crystal & symmetry & theory & remark & result & lab value \\
\hline
Ga$_{0.875}$In$_{0.125}$As/GaSb$_{0.4375}$As$_{0.5625}$ heterojunction (substrate: GaAs(001)) & - & HSE06 + SOC & - & electron barrier from the first layer into the second 0.299 eV; hole barrier from the first layer into the second -0.522 eV; calculated first layer's gap 1.09 eV; calculated second layer's gap 0.866 eV & - \\
Fm-3m KF(100)/Pnma BaI$_2$(100) interface & - & r2SCAN+rVV10 with HSE06 band edges & - & valence offset (film less substrate) -1.55 eV; conduction offset (film less substrate) 2.95 eV & - \\
PbHg$_3$CdZn$_4$Sn$_3$O$_{16}$ & P2, #3 & an estimate of the branch point (r2SCAN) & - & height of the branch point above the valence-band top 1.83 eV & - \\
P4$_1$2$_1$2 TeO$_2$(101)/P-3m1 SrMg$_2$Bi$_2$(10-11) interface & - & r2SCAN+rVV10 with HSE06 band edges & - & valence offset (film less substrate) -3.69 eV; conduction offset (film less substrate) -0.130 eV & - \\
Hf$_2$ZrO$_3$ & P-62m, #189 & r²SCAN & - & density 10.89 g/cm³; energy above competing phases 44 meV/atom; cohesive energy 7.33 eV/atom & - \\
Fm-3m TiC(100)/I2$_1$3 Hg$_3$S$_2$Cl$_2$(100) interface & - & r2SCAN+rVV10 & this method failed a lab check: work of separation & work of separation 0.668 J/m² & - \\
Fm-3m Mg$_2$Sn(111)/Cmc2$_1$ Zn$_2$PN$_3$(100) interface & - & r2SCAN+rVV10 with HSE06 band edges & - & valence offset (film less substrate) 2.13 eV; conduction offset (film less substrate) -2.04 eV & - \\
Cc Cu$_2$SnS$_3$(010)/Fm-3m CaF$_2$(110) interface & - & r2SCAN+rVV10 with HSE06 band edges & - & valence offset (film less substrate) 5.26 eV; conduction offset (film less substrate) -3.63 eV & - \\
Cmcm YGe$_3$(001)/P6$_3$/mmc K$_3$Sb(0001) interface & - & r2SCAN+rVV10 & this method failed a lab check: work of separation & work of separation 0.745 J/m² & - \\
Ru(0001)/AlF$_3$(11−20) (rhombohedral trifluoride type) stack & - & r2SCAN+rVV10 with HSE06 band edges & - & electron barrier 2.92 eV & - \\
NbS$_2$–1L SnS$_2$ interface & - & r2SCAN+rVV10 & - & unrelaxed work of separation 0.243 J/m²; spacing 3.31 Å; work function of the contact 6.29 eV; change of vacuum level on adding the sheet -0.139 eV & - \\
C2/m CuAl(001)/Fm-3m CaS(100) interface & - & r2SCAN+rVV10 & - & shortest distance across 2.46 Å; interface dipole 1.72 eV & - \\
P6/mmm LaGa$_2$(0001) on Fm-3m SrF$_2$(111) & - & r2SCAN+rVV10 with HSE06 band edges & this method failed a lab check: a barrier's change between two metals on one substrate & electron barrier 1.05 eV; hole barrier 8.02 eV & - \\
P4/mbm Nb3Si2(110) on Fm-3m CaO(100), fit 2 & - & r2SCAN+rVV10 with HSE06 band edges & this method failed a lab check: a barrier's change between two metals on one substrate & electron barrier 1.52 eV; hole barrier 3.79 eV & - \\
P6$_3$/mmc WB$_2$(0001) on F-43m GaP(110) & - & r2SCAN+rVV10 with HSE06 band edges & this method failed a lab check: a barrier's change between two metals on one substrate & electron barrier 1.08 eV; hole barrier 1.13 eV & - \\
Fm-3m NaBr(100)/R-3m RbYS$_2$(0001) interface & - & r2SCAN+rVV10 with HSE06 band edges & - & valence offset (film less substrate) -4.26 eV; conduction offset (film less substrate) -2.14 eV & - \\
F-43m ZnSe(110)/I-42m Cu$_2$ZnGeSe$_4$(101) interface, lattice match 3 & - & r2SCAN+rVV10 with HSE06 band edges & - & valence offset (film less substrate) -0.927 eV; conduction offset (film less substrate) 0.619 eV & - \\
Im-3m Nb(110)/P6$_3$mc AlN(11-20) interface, lattice match 2 & - & r2SCAN+rVV10 & - & shortest distance across 2.25 Å; interface dipole 1.10 eV & - \\
BeTe(110) with a Pt$_2$Ge overlayer & - & r²SCAN & - & interface energy 0.703 J/m² & - \\
AuCu on amorphous SiO2 & - & r²SCAN & a learned potential made the glass & effective work function 4.50 eV; work function of the parted electrode 4.75 eV; unrelaxed work of separation 0.181 J/m² & - \\
Pnma Cr$_3$C$_2$(001)/P4$_2$/mnm GeO$_2$(100) interface, lattice match 3 & - & r2SCAN+rVV10 & this method failed a lab check: work of separation & work of separation 2.91 J/m² & - \\
Pnma PtSi(100)/Pm-3m Ti$_3$AlC(100) interface & - & r2SCAN+rVV10 & - & work of separation 3.22 J/m²; shortest distance across 1.85 Å; contact potential 0.730 eV & - \\
Fm-3m NaF(100)/P6$_3$mc BeO(10-10) interface, lattice match 2 & - & r2SCAN+rVV10 & - & work of separation 0.729 J/m²; shortest distance across 1.66 Å; interface dipole -2.15 eV & - \\
Fm-3m Ag(111) on P-3m1 MgI$_2$(0001), lattice match 2 & - & r2SCAN+rVV10 with HSE06 band edges & this method failed a lab check: a barrier's change between two metals on one substrate & electron barrier 1.06 eV; hole barrier 3.08 eV & - \\
Immm RbO(011)/R-3m Bi$_2$Te$_2$S(0001) interface & - & r2SCAN+rVV10 & - & work of separation 0.356 J/m²; shortest distance across 3.71 Å; interface dipole -2.52 eV & - \\
Fm-3m KBr(110) on Fm-3m PbTe(110), fit 3 & - & r2SCAN+rVV10 with HSE06 band edges & - & valence offset (film less substrate) -2.72 eV; conduction offset (film less substrate) 2.41 eV & - \\
I41/a CaMoO4(112) on C2/c YNbO4(22-1), fit 2 & - & r2SCAN+rVV10 & - & work of separation 2.09 J/m²; shortest distance across 2.33 Å; interface dipole -0.261 eV & - \\
Fm-3m Pt(111)/P6$_3$/mmc Ti(10-10) interface & - & r2SCAN+rVV10 & - & work of separation 6.32 J/m²; shortest distance across 2.40 Å; contact potential 1.85 eV & - \\
Ge-I & - & r²SCAN & - & shear modulus 55 GPa; Young's modulus 132 GPa & shear modulus = 55.7 GPa (isotropic average), Young's modulus = 138 GPa \\
Pnma PtGe(001) on C2/m Al2O3(100) & - & r2SCAN+rVV10 & - & shortest distance across 2.55 Å; interface dipole 0.847 eV & - \\
P4$_2$/mnm TiO$_2$(101)/Cmcm InPO$_4$(010) interface & - & r2SCAN+rVV10 & - & work of separation 0.973 J/m²; shortest distance across 1.65 Å; interface dipole -1.29 eV & - \\
P6$_3$mc BeO(10-10)/R-3m LaCuO$_2$(01-12) interface & - & r2SCAN+rVV10 with HSE06 band edges & - & valence offset (film less substrate) -2.52 eV; conduction offset (film less substrate) 3.26 eV & - \\